Crystal, System, Theory, Length of the new P-N bond in the product [Å], Length of the new H-In bond in the product [Å]
clean InN (10-10), "reaction PH3(g) → PH2* + H* (dissociative adsorption; PH2 goes to the N atom and H to the In atom) at two bonded surface atoms (bare In and bare N), 1.61 nm² cell", r2SCAN+rVV10, 1.67, 1.73